Simulation summary

amorphous InGaZnO4 of low density (5.53 g/cm³), Ga atom (neighbours O at 1.89, 1.90, 1.92, 1.95 and 1.95 Å; nearest metal Zn at 2.72 Å), defect-free, quenched sample 7 by HSE06 ΔSCF on r²SCAN geometries (remark: not checked against measurements; a learned potential made the glass) → Ga 2p core-level binding energy shift relative to the Ga average in the defect-free film -0.14 eV
α-quartz silica (P3221), (F_i–N_O) defect complex, charge -1, C1 symmetry, local vibrational mode: the only one, an asymmetric Si-N-Si stretch, in a phonon gap by r2SCAN meta-GGA (remark: its lab check passed, but had no case like this) → harmonic vibrational wavenumber 1023 1/cm, harmonic LVM frequency (defect nitrogen as ¹⁵N instead of ¹⁴N) 1002 1/cm
hydroxylated monoclinic HfO2(-111) surface (2.3 terminal OH/nm², 2.3 bridging OH/nm²), O atom (in CH3O3S; bonded to S; accepting an H bond from O) of the adsorbed product of the step OH* + MeSO3H → O3SMe* + H2O, coverage 0.76 per nm² by PBEsol ΔSCF on r²SCAN+rVV10 geometries (remark: not checked against measurements; the product may have lower forms) → O 1s core-level shift vs. S-bonded O in gaseous MeSO3H -1.17 eV
Mo_2/(2×2)-O/Ru(0001) (θ_O = 0.25 ML, O at hcp sites), lowest form found, unreacted with the surface by GGA-PBEsol (remark: the same calculation in r2SCAN+rVV10 missed its lab check; rests on an intact structure that is metastable against reacting with the surface) → binding energy per atom relative to isolated adatoms (positive = bound) 0.48 eV, detachment energy of one atom to an isolated adatom 0.95 eV, energy per atom relative to the bulk metal 1.86 eV, per-atom atomisation energy of the adsorbed cluster into gas-phase atoms, leaving the clean slab 5.26 eV
Si(111) with each surface Si atom capped by one hydrogen atom, reaction Si-H* + ZrCl4 → Si-ZrCl3* + HCl (ligand exchange on a hydrogen-ended surface), 1.15 nm² cell by HSE06-D3(BJ)//r²SCAN+rVV10 (remark: not checked against measurements) → reactant adsorption energy (negative if bound) -0.59 eV, reaction energy from separated reactants to separated products 1.08 eV, energy of reaction with all products still adsorbed, relative to the isolated reactants 0.95 eV, gaseous product desorption energy 0.13 eV
bare Mo(110) slab, surface Mo atom (bonded to 10 Mo, and to 2 C of the adsorbate; 0.1 Å above the adsorbate-free surface's top heavy atom; one of 3 alike) beside the adsorbed product of the step RuCp2 → Ru(C5H5)* + C5H5*, coverage 0.89 per nm² by RPBE ΔSCF on r²SCAN+rVV10 geometries (remark: its lab check passed, but had no case like this; the product may have lower forms) → Fermi-referenced Mo 3d5/2 XPS binding energy calibrated to a single measured peak 227.80 eV, Mo 3d5/2 core-level shift with respect to the substrate line -0.09 eV
SiH3N(CH3)2_ads → SiH2N(CH3)2_ads + H_ads on silicon-terminated CoSi2(111) by r²SCAN+rVV10//rev-vdW-DF2 (remark: not checked against measurements) → reaction energy relative to isolated adsorbed species, without coadsorbate interactions -1.39 eV
a-Al2O3 with 7.2 F/nm², ligand transfer F* + SiCl3(CH3) → Cl* + SiFCl2(CH3), which hands Cl to a top Al atom (originally bonded to 2 O and 2 F), 1.11 nm² cell by HSE06-D3(BJ)//r²SCAN+rVV10 (remark: r2SCAN+rVV10 missed its lab check on barriers; one patch of a glass that a learned potential made; the barrier may be largely the molecule's release from another site; the surface is metastable, as it has a lower form) → barrier height measured from the adsorbed state 0.75 eV, transition-state energy vs. reactants at infinite separation -0.07 eV, backward barrier from the adsorbed product state 0.78 eV, largest cumulative energy rise from any state to a later one on the reaction and desorption pathway 0.75 eV
hexagonal Zr (zirconium) (P63/mmc), calcium on a zirconium site at an I2-type (0001) stacking fault by RPBE on r²SCAN geometries (remark: not checked against measurements; the reference site may not be converged) → E_seg at the site nearest the fault plane, negative for binding 0.018 eV, segregation energy at the lowest-energy site near the fault (negative = bound) -0.007 eV
FeSi-type ruthenium monosilicide (P213), Mo_i center by r²SCAN with HSE06 band edges (remark: an unsure finite-size correction; a lower state may be missing; spin-orbit coupling matters here, and is left out; less sure for a partly filled d or f shell; a level near a band edge may be too shallow; a charge may not be stable; this method missed its lab check) → transition level ε(3+/2+) measured from the VBM 0.24 eV, transition level ε(3+/2+) measured down from the CBM 0.50 eV
Gd-doped polar orthorhombic Hf0.5Zr0.5O2 (Pca2₁) with Gd on 6.25% of cation sites and charge-compensating vacancies on 1.56% of O sites, (001) film at -2% biaxial strain, one quasi-random Hf15Zr15Gd2O63 cell, uniform polarization reversal with the polar and spacer layers swapping roles by HSE06 on r²SCAN+rVV10 geometries (remark: 4f levels left out) → calculated bandgap energy (at the transition state) 5.14 eV
the gas-phase reaction MoO3 → MoO2 + O by RPBE//PBE0-D3(BJ) (remark: not checked against measurements) → reaction enthalpy at 298 K 598.1 kJ mol⁻¹